First-principles data

| crystal | space group | system | method | remark | result |
|---|---|---|---|---|---|
| C-type Y₂O₃ | - | complex of a substitutional F impurity at the O site and a substitutional Ge impurity at the Y site (F_O–Ge_Y), charge +2, on the Y site with 6 O at 2.25 to 2.33 Å, atom: Ge with 4 O at 1.80 to 1.83 Å, part of the defect | PBEsol ΔSCF on r2SCAN geometries | such values missed their lab check | Ge 2p binding energy minus that of germanium substituting for yttrium in charge state +1 0.26 eV |
| amorphous indium gallium zinc oxide with an atomic ratio of In:Ga:Zn = 2:3:1 | - | In atom (bonded to 6 O; 3.94 Å from the defect) at an O vacancy (charge +2; the missing O was bonded to 2 In, 1 Ga and 1 Zn; nearest metals In at 2.3 Å, In at 2.6 Å, Zn at 2.7 Å, Ga at 2.7 Å and In at 3.4 Å) | HSE06 on r2SCAN geometries | such values missed their lab check, which had only other elements; a learned potential made the glass | ¹¹⁵In quadrupolar coupling constant C_Q 273 MHz |
| solid Mo(iPr-amd)(C5Me5)(C3H9NSi) (C3H9NSi has SMILES C[Si](C)(C)[N-2]) | - | molecular solid, space group: P21/c, formula units per primitive cell: 8 | rev-vdW-DF2 | - | mean Mo-N bond length 2.018 angstrom; mean Mo-C bond length 2.370 angstrom; closest approach of hydrogen atoms in different molecules 2.04 angstrom; closest approach of carbon atoms in different molecules 3.29 angstrom; intermolecular d_min(C···H) 2.75 angstrom |
| zinc-blende GaP | F-43m | Zn on Ga's site next to a vacancy of P, charge +1, spin 1/2, about C3v symmetry, nucleus: Ga with 3 P at 2.32 Å, with the most spin, mean of 3 alike | DD-PBE0 on HSE06 geometries | this charge is never the stable one | Voronoi spin population of the atom 0.201 electrons |
| BaF₂ (111) | - | reaction Ba* + PMe3(g) → Ba(PMe3)* at a top Ba atom (originally bonded to 7 F), 1.48 nm² surface cell | RPBE//r2SCAN+rVV10 | not checked against measurements | reaction energy of the ligand uptake step 0.24 eV |
| amorphous TiO2 | - | reaction Ti-O + H2S → Ti-SH + H-O of one molecule with one Ti-O bond, at one 2.17 Å bond picked as typical, with the attacked Ti bonded to 6 O, and the leaving O to 3 Ti at angles of 102° and 112° to the bond | r2SCAN+rVV10 | not checked against measurements; a learned potential made the glass; other bonds change too; the search is unsure in glasses with a metal; includes a lasting rearrangement of the glass | ΔE(free molecule + empty glass → pre-reaction complex) 3.59 eV |
| gaseous WO2 | - | name: tungsten dioxide | r2SCAN-D4//ωB97X-D3(BJ) | - | adiabatic electron affinity (AEA) 2.10 eV |
| amorphous gallium zinc oxide with an atomic Ga:Zn ratio of 1:2 | - | O atom (bonded to 1 Ga and 3 Zn; 3.99 Å from the defect) at interstitial H (charge +1; as a hydroxyl; nearest metals Zn at 2.4 Å, Ga at 2.4 Å, Zn at 2.5 Å, Zn at 2.7 Å and Ga at 2.9 Å) | LAK on r2SCAN geometries | such values missed their lab check; a learned potential made the glass | NQCC C_Q for ¹⁷O 1.78 MHz |
| solid C3H9B3Cl9N3Si3 (SMILES Cl[Si](Cl)(Cl)CB1NB(C[Si](Cl)(Cl)Cl)NB(C[Si](Cl)(Cl)Cl)N1) | - | molecular crystal, space group R3c, 2 formula units per primitive cell | rev-vdW-DF2 | - | mean Si-Cl bond length 2.061 angstrom; mean B-N bond length 1.434 angstrom; mean B-C bond length 1.588 angstrom; mean Si-C bond length 1.844 angstrom; intermolecular d_min(Cl···H) 2.76 angstrom; intermolecular d_min(Cl···Si) 3.87 angstrom |
| bare amorphous Al₂O₃ | - | one impact of a neutral 25 eV Ar atom, incidence 0° from the normal, target 0.1 Å from the outermost atom, O, straight path 0.10 Å from O at the top and 1.49 Å from Al located 0.5 Å below the top, T_slab = 0 K | r2SCAN molecular dynamics | not checked against measurements; the total energy wasn't well conserved; one trajectory, not a mean; a learned potential made the glass | Ar kinetic energy after reflection 0.64 eV; energy ratio E_1/E_0 of the scattered Ar projectile 2.6 % |
| Re diffusion in bulk hcp Ru | - | - | PBEsol | the same calculation in r2SCAN missed its lab check | E(substitutional Re) − E(most stable Re state there) 0.00 eV; ΔE(Re_Ru–V_Ru) vs. the lowest-energy Re configuration there 3.06 eV |
| unsupported 6-cation-layer ZrO₂ (101) slab cleaved from the tetragonal P42/nmc phase | - | bare, 1 Nb_Zr + 1 N_O per 45 Å² cell in the first subsurface cation layer, hkl on a = 3.6, b = 3.6, c = 5.2 Å | r2SCAN+rVV10 | not checked against measurements | smallest Nb-to-N distance r_min 1.89 angstrom; mean bond-vector change far from the dopant atoms 0.03 angstrom |